Calculated properties

At the HSE level, Cd4Hg2STe5 in #156 (-1% biaxial strain in the (0001) plane) shows a computed electronic band gap of 0.36 eV. At the r²SCAN+rVV10 level, Ti2N in P-3m1 shows a computed electronic band gap of 0.00 eV. According to HSE, Cs2LiSbCl6 in #225 has a computed electronic band gap of 3.79 eV. At the r²SCAN level, KGaGeS4 in #82 (on the lattice of KGaSnS4) shows a computed electronic band gap of 3.01 eV. At the LDA level, NaGeAs in R3m shows a computed electronic band gap of 0.16 eV. At the mBJ level, LiCuSe (lithium copper selenide) in #216 (on the lattice of LiCuS) shows a computed electronic band gap of 1.94 eV. At the GW (G0W0@HSE06) level, CdGaAsS in #160 (-1% biaxial strain in the (0001) plane) shows a computed electronic band gap of 1.79 eV. According to HSE, tetragonal silicon disulfide in #122 (+1.5% uniaxial strain along [110]) has a computed electronic band gap of 4.28 eV.